| compound | space group | theory | volume [Å³/atom] |
|---|---|---|---|
| ordered Cs0.75Na0.25Te | Immm | hybrid DFT (HSE06) | 50 |